H_i in a-In-Sn-O (In:Sn = 5:1) / HISS (remark: a learned potential made the glass; not checked against measurements) / s.d. across samples of the charge transition level (CTL) for +1/-1 (each charge at its own lowest-energy site, hydride-only data for charge -1): 0.13 eV
V_O defect in amorphous In-Ga oxide, In/Ga = 3/1 / r2SCAN (remark: a learned potential made the glass; not checked against measurements; the RPA puts such levels lower in energy; some of its traps are shallow in r2SCAN, and may ionise in a larger cell) / standard deviation among samples of the (+2/0) adiabatic transition level, each charge's most stable site: 0.10 eV